{"compound": "Y4As3Te", "space_group": "P6_3/mmc", "method": "r²SCAN+rVV10", "small-sphere absorption in water over the 400–700 nm range [μm²/μm³]": 9.5, "small-sphere absorption in water over the 700–1350 nm range [μm²/μm³]": 9.9}
{"compound": "MgRh4Zn2Sn", "space_group": "R-3m", "method": "r2SCAN", "small-sphere absorption in water over the 400–700 nm range [μm²/μm³]": 19, "small-sphere absorption in water over the 700–1350 nm range [μm²/μm³]": 7.1}
{"compound": "Ag2GeP2", "space_group": "I-42d", "method": "r2SCAN", "small-sphere absorption in water over the 400–700 nm range [μm²/μm³]": 4.8, "small-sphere absorption in water over the 700–1350 nm range [μm²/μm³]": 0.33}
{"compound": "CaPdZn", "space_group": "Pnma", "method": "r2SCAN", "small-sphere absorption in water over the 400–700 nm range [μm²/μm³]": 27, "small-sphere absorption in water over the 700–1350 nm range [μm²/μm³]": 6.0}
{"compound": "La2TcPt3Si4", "space_group": "P-4m2", "method": "r2SCAN", "small-sphere absorption in water over the 400–700 nm range [μm²/μm³]": 16, "small-sphere absorption in water over the 700–1350 nm range [μm²/μm³]": 5.7}
{"compound": "PrSbTe", "space_group": "P4/nmm", "method": "r²SCAN+rVV10", "small-sphere absorption in water over the 400–700 nm range [μm²/μm³]": 14, "small-sphere absorption in water over the 700–1350 nm range [μm²/μm³]": 8.0}
{"compound": "Ta6NbAl", "space_group": "Cmmm", "method": "r2SCAN", "small-sphere absorption in water over the 400–700 nm range [μm²/μm³]": 15, "small-sphere absorption in water over the 700–1350 nm range [μm²/μm³]": 3.6}
{"compound": "Ti8Ta", "space_group": "I4/mmm", "method": "r2SCAN", "small-sphere absorption in water over the 400–700 nm range [μm²/μm³]": 14, "small-sphere absorption in water over the 700–1350 nm range [μm²/μm³]": 5.4}
{"compound": "Ca2MgSbN", "space_group": "P4/mmm", "method": "r2SCAN", "small-sphere absorption in water over the 400–700 nm range [μm²/μm³]": 4.7, "small-sphere absorption in water over the 700–1350 nm range [μm²/μm³]": 2.4}
{"compound": "ScAsS", "space_group": "P4/nmm", "method": "r2SCAN", "small-sphere absorption in water over the 400–700 nm range [μm²/μm³]": 16, "small-sphere absorption in water over the 700–1350 nm range [μm²/μm³]": 5.8}
{"compound": "Ti2Nb6Mo", "space_group": "P-1", "method": "r2SCAN", "small-sphere absorption in water over the 400–700 nm range [μm²/μm³]": 14, "small-sphere absorption in water over the 700–1350 nm range [μm²/μm³]": 3.7}
{"compound": "Y3NiIr2In3", "space_group": "P-62m", "method": "r2SCAN", "small-sphere absorption in water over the 400–700 nm range [μm²/μm³]": 16, "small-sphere absorption in water over the 700–1350 nm range [μm²/μm³]": 5.6}